Simulation summary

Formula & Space group & Theory & Remark & Result \\
\hline
Zn3GaAlSe6 & R3m & GGA-PBEsol & - & shear modulus (Hill average) 22.55 GPa; Young's modulus (Hill average) 59.81 GPa; elastic constant C11 92.88 GPa; elastic constant C12 47.43 GPa; elastic constant C13 34.16 GPa; elastic constant C33 99.57 GPa \\
cadmium zinc indium oxide CdZnIn4O8 & F-43m, cubic & GGA-PBEsol & - & shear modulus (Hill average) 50.62 GPa; Young's modulus (Hill average) 136.0 GPa; elastic constant C11 193.8 GPa; elastic constant C12 119.6 GPa; elastic constant C44 62.30 GPa \\
Ba4LiZn intermetallic & P4/mmm, tetragonal & PET-OMat-S (machine-learned potential) & - & shear modulus (Hill average) 7.18 GPa; Young's modulus (Hill average) 17.43 GPa; elastic constant C11 21.23 GPa; elastic constant C12 4.60 GPa; elastic constant C13 6.02 GPa; elastic constant C33 16.06 GPa \\
Li3MgLa2Pd4 intermetallic & C222, orthorhombic & PET-MAD-S 1.6 (machine-learned potential) & - & shear modulus (Hill average) 18.31 GPa; Young's modulus (Hill average) 49.81 GPa; highest zone-centre vibration of the computed cell 409.3 cm⁻¹; energy of mixing from Mg2LaPd2 and Li2LaPd2 in the I4/mmm structure -4.704 meV/atom; Poisson's ratio (Hill average) 0.360; longitudinal speed of sound in a polycrystal 3.667 km/s \\
Mg2Sc2MoWO8 & C2/m, monoclinic & SevenNet-0 (machine-learned potential) & not the ground state; doubtful: it relaxed to a cell whose proportions differ from the given one's by over 8% & shear modulus (Hill average) 35.42 GPa; Young's modulus (Hill average) 96.32 GPa; highest zone-centre vibration of the computed cell 545.2 cm⁻¹; Poisson's ratio (Hill average) 0.359; longitudinal speed of sound in a polycrystal 5.569 km/s; transverse speed of sound in a polycrystal 2.608 km/s \\
SrZrP2O8 & C2/m, monoclinic & MACE-MPA-0 (machine-learned potential) & - & shear modulus (Hill average) 36.86 GPa; Young's modulus (Hill average) 91.70 GPa; Poisson's ratio (Hill average) 0.244; longitudinal speed of sound in a polycrystal 5.597 km/s; transverse speed of sound in a polycrystal 3.257 km/s; elastic Debye temperature 439.3 K \\
Nb4CuSn & I422 & SevenNet-0 (machine-learned potential) & - & shear modulus (Hill average) 42.45 GPa; Young's modulus (Hill average) 118.8 GPa; elastic constant C11 239.3 GPa; elastic constant C12 172.8 GPa; elastic constant C13 171.6 GPa; elastic constant C33 256.4 GPa \\
MgGeP2 (magnesium germanium phosphide) & I-42d, tetragonal & r²SCAN & - & shear modulus (Hill average) 35.73 GPa; Young's modulus (Hill average) 92.04 GPa; elastic constant C11 113.8 GPa; elastic constant C12 51.48 GPa; elastic constant C13 59.04 GPa; elastic constant C33 88.05 GPa \\
mercury arsenide HgAs2 & Pna2_1, orthorhombic & HSE & - & shear modulus (Hill average) 24.21 GPa; Young's modulus (Hill average) 62.10 GPa; highest zone-centre vibration of the computed cell 268.6 cm⁻¹; Poisson's ratio (Hill average) 0.283; longitudinal speed of sound in a polycrystal 3.364 km/s; transverse speed of sound in a polycrystal 1.851 km/s \\
AlNbO4 (aluminum niobate) & I-4m2, tetragonal & PET-OMat-S (machine-learned potential) & - & shear modulus (Hill average) 62.12 GPa; Young's modulus (Hill average) 166.1 GPa; elastic constant C11 330.1 GPa; elastic constant C12 112.4 GPa; elastic constant C13 114.1 GPa; elastic constant C33 216.9 GPa \\
ordered YTe0.5S0.5 & R3m, rhombohedral & PET-OMat-S (machine-learned potential) & - & shear modulus (Hill average) 42.57 GPa; Young's modulus (Hill average) 106.8 GPa; elastic constant C11 113.5 GPa; elastic constant C12 39.25 GPa; elastic constant C13 55.10 GPa; elastic constant C33 133.9 GPa \\
InGaAlP3 & C2221 & PET-OMAD-S+D3(BJ) (machine-learned potential) & - & shear modulus (Hill average) 36.82 GPa; Young's modulus (Hill average) 95.75 GPa; Poisson's ratio (Hill average) 0.300; Vickers hardness (empirical estimate) 5.559 GPa; longitudinal speed of sound in a polycrystal 5.704 km/s; transverse speed of sound in a polycrystal 3.047 km/s \\
L21 ScCu2In & - & PET-OMAD-S (machine-learned potential) & - & shear modulus (Hill average) 46.33 GPa; Young's modulus (Hill average) 120.6 GPa; elastic constant C11 132.5 GPa; elastic constant C12 85.58 GPa; elastic constant C44 72.90 GPa; Poisson's ratio (Hill average) 0.301 \\
CaMgZn2Al2 intermetallic & P-3m1, trigonal & MACE-MPA-0 (machine-learned potential) & - & shear modulus (Hill average) 28.01 GPa; Young's modulus (Hill average) 70.07 GPa; elastic constant C11 107.7 GPa; elastic constant C12 34.10 GPa; elastic constant C13 23.90 GPa; elastic constant C33 61.26 GPa \\
RbCdIrBrCl5 & P1, triclinic & HISS & - & shear modulus (Hill average) 7.33 GPa; Young's modulus (Hill average) 19.39 GPa; highest zone-centre vibration of the computed cell 329.9 cm⁻¹; energy of mixing from RbCdIrCl6 and RbCdIrBr6 in the P312 structure 0.128 meV/atom; Poisson's ratio (Hill average) 0.322; longitudinal speed of sound in a polycrystal 2.673 km/s \\
CaNi3Al2 intermetallic & P6/mmm, hexagonal & GGA-PBEsol & - & shear modulus (Hill average) 70.33 GPa; Young's modulus (Hill average) 175.3 GPa; elastic constant C11 190.4 GPa; elastic constant C12 57.48 GPa; elastic constant C13 77.65 GPa; elastic constant C33 242.4 GPa \\
Hg5SeTe4 & R3m & PET-OMat-S (machine-learned potential) & - & shear modulus (Hill average) 14.02 GPa; Young's modulus (Hill average) 36.78 GPa; elastic constant C11 54.75 GPa; elastic constant C12 21.54 GPa; elastic constant C13 19.93 GPa; elastic constant C33 60.65 GPa \\
Ga2AlP2As & I-4m2, tetragonal & WC & - & shear modulus (Hill average) 46.18 GPa; Young's modulus (Hill average) 115.6 GPa; elastic constant C11 148.1 GPa; elastic constant C12 28.99 GPa; elastic constant C13 55.77 GPa \\
In3NPAs & Imm2, orthorhombic & PET-OMAD-S (machine-learned potential) & - & shear modulus (Hill average) 30.39 GPa; Young's modulus (Hill average) 80.38 GPa; Poisson's ratio (Hill average) 0.323; Vickers hardness (empirical estimate) 4.589 GPa; longitudinal speed of sound in a polycrystal 4.506 km/s; transverse speed of sound in a polycrystal 2.306 km/s \\
Au3Ni2In intermetallic & P-6m2, hexagonal & PET-OMat-S (machine-learned potential) & - & shear modulus (Hill average) 25.44 GPa; Young's modulus (Hill average) 71.49 GPa; elastic constant C11 138.2 GPa; elastic constant C12 110.6 GPa; elastic constant C13 112.5 GPa; elastic constant C33 204.1 GPa \\
titanium niobium tungsten nitride TiNbWN3 & P-6, hexagonal & MACE-MPA-0 (machine-learned potential) & - & shear modulus (Hill average) 146.9 GPa; Young's modulus (Hill average) 387.7 GPa; elastic constant C11 554.7 GPa; elastic constant C12 239.9 GPa; elastic constant C13 232.5 GPa; elastic constant C33 722.9 GPa \\
platinum zinc nitride Pt6Zn2N & Fm-3m, cubic & PET-OMat-S (machine-learned potential) & - & shear modulus (Hill average) 37.31 GPa; Young's modulus (Hill average) 105.4 GPa; elastic constant C11 258.6 GPa; elastic constant C12 173.9 GPa; elastic constant C44 34.27 GPa; Poisson's ratio (Hill average) 0.413 \\
GaIn4As3Sb2 & R3m & PET-OMat-S (machine-learned potential) & - & shear modulus (Hill average) 22.92 GPa; Young's modulus (Hill average) 58.57 GPa; elastic constant C11 78.58 GPa; elastic constant C12 29.03 GPa; elastic constant C13 23.21 GPa; elastic constant C33 87.04 GPa \\
CoPd2In2 intermetallic & P3m1, trigonal & r²SCAN & doubtful & shear modulus (Hill average) 16.57 GPa; Young's modulus (Hill average) 47.30 GPa; elastic constant C11 139.1 GPa; elastic constant C12 112.8 GPa; elastic constant C13 71.05 GPa; elastic constant C33 180.1 GPa \\
ordered Mg0.5Zn0.5Se & P3m1, trigonal & MACE-MPA-0 (machine-learned potential) & - & shear modulus (Hill average) 19.84 GPa; Young's modulus (Hill average) 52.53 GPa; elastic constant C11 78.99 GPa; elastic constant C12 39.51 GPa; elastic constant C13 30.53 GPa; elastic constant C33 87.71 GPa \\
MgCd2HgSe4 & I-42m & PET-MAD-S 1.6 (machine-learned potential) & - & shear modulus (Hill average) 15.59 GPa; Young's modulus (Hill average) 42.15 GPa; elastic constant C11 58.98 GPa; elastic constant C12 41.43 GPa; elastic constant C13 41.42 GPa; elastic constant C33 60.49 GPa \\
Ti2Si5C7 & R3m, rhombohedral & PET-OMat-S+D3(BJ) (machine-learned potential) & - & shear modulus (Hill average) 97.92 GPa; Young's modulus (Hill average) 251.8 GPa; elastic constant C11 391.0 GPa; elastic constant C12 112.0 GPa; elastic constant C13 83.61 GPa; elastic constant C33 420.1 GPa \\
BeAg2SnTe2Se2 & C2, monoclinic & MACE-MPA-0 (machine-learned potential) & - & shear modulus (Hill average) 14.23 GPa; Young's modulus (Hill average) 38.42 GPa; highest zone-centre vibration of the computed cell 440.3 cm⁻¹; energy of mixing from BeAg2SnSe4 and BeAg2SnTe4 in the I-4 structure 14.59 meV/atom; Poisson's ratio (Hill average) 0.350; longitudinal speed of sound in a polycrystal 3.304 km/s \\
barium aluminum silicide Ba2AlSi3 & Imm2, orthorhombic & PET-OMat-S (machine-learned potential) & - & shear modulus (Hill average) 31.86 GPa; Young's modulus (Hill average) 77.65 GPa; Poisson's ratio (Hill average) 0.219; longitudinal speed of sound in a polycrystal 4.684 km/s; transverse speed of sound in a polycrystal 2.811 km/s; elastic Debye temperature 310.6 K \\
LaPt4Pd & F-43m & PET-MAD-S 1.6 (machine-learned potential) & - & shear modulus (Hill average) 47.89 GPa; Young's modulus (Hill average) 131.1 GPa; elastic constant C11 216.7 GPa; elastic constant C12 140.8 GPa; elastic constant C44 55.97 GPa; Poisson's ratio (Hill average) 0.368 \\
Pt3Ni2Ag intermetallic & P4/mmm, tetragonal & PET-OMat-S (machine-learned potential) & - & shear modulus (Hill average) 62.96 GPa; Young's modulus (Hill average) 169.6 GPa; elastic constant C11 302.4 GPa; elastic constant C12 122.3 GPa; elastic constant C13 150.3 GPa; elastic constant C33 220.7 GPa \\
CaLa2SiO6 & R-3, rhombohedral & MACE-MPA-0 (machine-learned potential) & - & shear modulus (Hill average) 50.09 GPa; Young's modulus (Hill average) 134.3 GPa; elastic constant C11 224.1 GPa; elastic constant C12 89.79 GPa; elastic constant C13 94.76 GPa; elastic constant C33 261.3 GPa \\